First-principles data

T1-phase NaNbO₃ (space group Cmcm) by DFT (PBEsol) → minimum optical phonon frequency ω_min at the Γ point (imaginary modes negative) -155.2 cm⁻¹, mean high-frequency relative permittivity 6.285, mean long-wavelength refractive index 2.507
CdCs₂Se₂ (space group Ibam) by SevenNet-0+D3(BJ) (machine-learned potential) → minimum optical phonon frequency ω_min at the Γ point (imaginary modes negative) 34.17 cm⁻¹
Ge₃HfRu₄ (space group Pmmm) by PET-MAD-S 1.6 (machine-learned potential) → minimum optical phonon frequency ω_min at the Γ point (imaginary modes negative) 64.49 cm⁻¹
BeHg3S4 (space group I-42m) by DFT (PBEsol) → minimum optical phonon frequency ω_min at the Γ point (imaginary modes negative) 29.80 cm⁻¹
F₃PtTl (space group Pm3̄m) by DFT (PBEsol) → minimum optical phonon frequency ω_min at the Γ point (imaginary modes negative) 28.49 cm⁻¹
C₃₂H₁₆O₆ (space group P2₁/c), pressurized to 1 GPa by PET-OMAD-S+D3(BJ) (machine-learned potential) → minimum optical phonon frequency ω_min at the Γ point (imaginary modes negative) 22.67 cm⁻¹
FeMnNi₄Pd₂ (space group P4/mmm) by PET-OMat-S (machine-learned potential) → minimum optical phonon frequency ω_min at the Γ point (imaginary modes negative) 124.9 cm⁻¹
ZnSiPSb (space group Cc) by MACE-MPA-0 (machine-learned potential) → minimum optical phonon frequency ω_min at the Γ point (imaginary modes negative) 67.87 cm⁻¹
As₂Se₃, ultrathin sheet, -1.2% in-plane biaxial strain by DFT (PBEsol) → minimum optical phonon frequency ω_min at the Γ point (imaginary modes negative) 47.70 cm⁻¹
CuTaF6 (space group P42/mcm) by PET-MAD-S 1.6 (machine-learned potential) → minimum optical phonon frequency ω_min at the Γ point (imaginary modes negative) -47.10 cm⁻¹
Fe6IrGa (space group R-3m) by DFT (PBEsol) → minimum optical phonon frequency ω_min at the Γ point (imaginary modes negative) 105.2 cm⁻¹
In₂Rh (space group Fm3̄m) by HSE06 hybrid DFT → minimum optical phonon frequency ω_min at the Γ point (imaginary modes negative) 143.3 cm⁻¹
In2Al3P4Sb (space group Imm2) by DFT (PBEsol) → minimum optical phonon frequency ω_min at the Γ point (imaginary modes negative) 57.04 cm⁻¹
Al₂Co₃ (space group R3̄m) by MACE-MPA-0 (machine-learned potential) → minimum optical phonon frequency ω_min at the Γ point (imaginary modes negative) 95.56 cm⁻¹
FeNb₆Ru (space group Pm3̄) by DFT (PBEsol) → minimum optical phonon frequency ω_min at the Γ point (imaginary modes negative) 122.0 cm⁻¹
HgSSeZn (space group P3m1) by DFT (PBEsol) → minimum optical phonon frequency ω_min at the Γ point (imaginary modes negative) 34.85 cm⁻¹